{"compound": "interstitial Sc in amorphous Si2N2O", "system": "charge +2, mean over cells' lowest sites", "method": "DFT-r2SCAN", "remark": "a learned potential made the glass; charge or spin leaves the guest in some cells; the guest binds to a flaw of the glass in some cells", "Sc Bader charge [e]": 2.06, "net spin magnetization [μB]": 1}
{"compound": "baddeleyite-type HfO2", "system": "defect pair of Sc at the Hf position and Zr at the Hf position (ScHf–ZrHf), charge -1, atom: Sc with 7 O at 2.06 to 2.32 Å, part of the defect", "method": "DFT-r2SCAN", "QTAIM atomic charge of Sc in the ground state [e]": 2.11}
{"compound": "cubic Rh", "space_group": "No. 225", "system": "(111) cleavage through a layer of substitutional Sc on Rh sites, 4.0 Sc per nm² or 1 per 4 primitive cells of the plane, neutral cell, cut between atomic planes 2.19 Å apart, with Sc on the relaxed surface after cleaving", "method": "DFT-r2SCAN", "remark": "r2SCAN probably overstates the clean faces' magnetism", "net Bader charge of scandium [e]": 1.57, "d_min(Sc-Rh) [angstrom]": 2.701, "Sc height above the topmost host atom [angstrom]": 0.27}
{"compound": "4H-SiC", "system": "defect pair of S at the C position and Sc at the Si position (SC–ScSi), 4H polytype, charge +1, on the C site with 4 Si at 1.89 Å and the Si site with 4 C at 1.88 to 1.89 Å, atom: Sc with 4 C at 2.07 to 2.37 Å, 1 S at 2.46 Å and 3 Si at 2.68 Å, part of the defect", "method": "DFT-r2SCAN", "QTAIM atomic charge of Sc in the ground state [e]": 1.66}